Within DFT-PBE, an orthorhombic ZrCs$_{2}$PAs(100) slab (Immm) (7.8 Å film) is found to have a surface energy of 0.25 J/m².
Within DFT-PBEsol, a monoclinic MoW$_{2}$Ge$_{2}$Si$_{4}$(010) slab (C2/m) (4.6 Å film) is found to have a surface energy of 2.20 J/m².
an orthorhombic Al$_{2}$Ga$_{2}$Sr(010) slab (Imm2) (4.5 Å film) was studied in PET-OMAD-S (machine-learned potential), where its surface energy equals 0.78 J/m².
Within PET-OMAD-S (machine-learned potential), the (100) surface of Si3C2Ge (I-4m2) (8.1 Å film) is found to have a surface energy of 1.40 J/m².
Within DFT (LDA), an orthorhombic Ta$_{2}$AsP(010) slab (Imm2) (5.0 Å film) is found to have a surface energy of 3.06 J/m².
Within DFT-r2SCAN, an orthorhombic rhodium germanide(001) slab (Pnma) (9.7 Å film) (remark: doubtful: it includes the strain energy of another functional's geometry) is found to have a surface energy of 1.72 J/m².
The (110) surface of LaIrP (I41md) (4.4 Å film) was studied in DFT-r2SCAN, where its surface energy equals 1.12 J/m².
Within PBEsol+SOC, a zinc-blende magnesium telluride(110) slab (11.5 Å film) (remark: doubtful: it includes the strain energy of another functional's geometry) is found to have a surface energy of 0.36 J/m².
Within DFT-PBEsol, the (100) surface of TaPt3 (Pmmn) (4.6 Å film) is found to have a surface energy of 2.12 J/m².
Within DFT-PBEsol, a trigonal Mg$_{2}$SSe(11$\bar{2}$0) slab (P3m1) (10.3 Å film) (remark: doubtful: it includes the strain energy of another functional's geometry) is found to have a surface energy of 0.59 J/m².
Within DFT-r2SCAN, an orthorhombic Mo$_{2}$AsP(100) slab (Pmn2$_{1}$) (9.8 Å film) (remark: doubtful: it includes the strain energy of another functional's geometry) is found to have a surface energy of 1.82 J/m².
a trigonal MoCrCN(11$\bar{2}$0) slab (P3m1) (8.4 Å film) was studied in DFT-r2SCAN (remark: doubtful: it includes the strain energy of another functional's geometry), where its surface energy equals 2.48 J/m².
a tetragonal Al$_{2}$CuAg(110) slab (P4mm) (5.9 Å film) was studied in PET-OMat-S (machine-learned potential), where its surface energy equals 0.99 J/m².
a monoclinic Hg$_{2}$P$_{3}$Cl(001) slab (C2/c) (7.5 Å film) was studied in DFT-PBE (remark: doubtful: it includes the strain energy of another functional's geometry), where its surface energy equals 0.59 J/m².
Within PBE+D4, a wurtzite indium phosphide(11$\bar{2}$0) slab (6.3 Å film) is found to have a surface energy of 0.78 J/m². Experiment gives InP (F-43m) a surface energy of 0.86 J/m² (single crystal, (110) face, indentation bend fracture).
an orthorhombic BaSbBr(010) slab (Fdd2) (10.2 Å film) was studied in DFT-PBEsol, where its surface energy equals 0.30 J/m².
The (010) surface of WMo2AlN4 (Cm) (7.7 Å film) was studied in DFT-PBE, where its surface energy equals 1.25 J/m².
Within DFT-r2SCAN, a monoclinic SnPb$_{2}$S$_{2}$Se(010) slab (Cm) (4.3 Å film) (remark: doubtful: it includes the strain energy of another functional's geometry) is found to have a surface energy of 0.19 J/m².
a rhombohedral MoTiC$_{2}$(11$\bar{2}$0) slab (R$\bar{3}$m) (6.1 Å film) was studied in DFT (LDA) (remark: doubtful: it includes the strain energy of another functional's geometry), where its surface energy equals 3.40 J/m².
The (111) surface of CrAu3 (Pm-3m) (4.7 Å film) was studied in SevenNet-0 (machine-learned potential), where its surface energy equals 0.71 J/m².
Within PET-OMat-S (machine-learned potential), a tetragonal NiRuSi$_{4}$(101) slab (P4/mmm) (9.6 Å film) is found to have a surface energy of 1.14 J/m².
Within DFT-PBE, a EuGe2-type strontium digermanide(11$\bar{2}$0) slab (12.5 Å film) is found to have a surface energy of 0.57 J/m².
a tetragonal YB$_{2}$C$_{2}$(101) slab (P4/mbm) (10.2 Å film) was studied in PET-OMat-S (machine-learned potential), where its surface energy equals 1.82 J/m².
Within DFT-PBEsol, a rhombohedral NbZrCN(11$\bar{2}$0) slab (R3m) (8.0 Å film) is found to have a surface energy of 3.06 J/m².
Within DFT-PBEsol, a 4H-silver(0001) slab (7.0 Å film) is found to have a surface energy of 1.03 J/m². In the lab, Ag (Fm-3m) shows a mean surface energy of 1.12 J/m² (at the melting point).
The (110) surface of ZrTi2N2O (I4mm) (6.6 Å film) was studied in DFT-r2SCAN, where its surface energy equals 1.32 J/m².
Within MACE-MPA-0 (machine-learned potential), a trigonal GaInSbAs(11$\bar{2}$0) slab (P3m1) (8.5 Å film) is found to have a surface energy of 0.27 J/m².
Within EAM (force field), an orthorhombic MoW(010) slab (Cmmm) (9.0 Å film) is found to have a surface energy of 2.38 J/m².
The (001) surface of Mo (Im-3m) (4.7 Å film) was studied in DFT (LDA) (remark: doubtful: it includes the strain energy of another functional's geometry), where its surface energy equals 4.09 J/m². As measured, Mo (Im-3m) has a mean surface energy of 1.96 J/m² (solid at melting point).
Within MACE-MPA-0 (machine-learned potential), a monoclinic V$_{2}$Nb$_{4}$C$_{3}$(110) slab (C2/m) (9.0 Å film) is found to have a surface energy of 2.70 J/m².
The (110) surface of TaMoCo2 (Pmmm) (4.3 Å film) was studied in DFT-r2SCAN (remark: doubtful: it includes the strain energy of another functional's geometry), where its surface energy equals 2.59 J/m².
Within DFT-PBE, a trigonal Sn$_{2}$AuPd(11$\bar{2}$0) slab (P$\bar{3}$m1) (6.4 Å film) is found to have a surface energy of 0.74 J/m².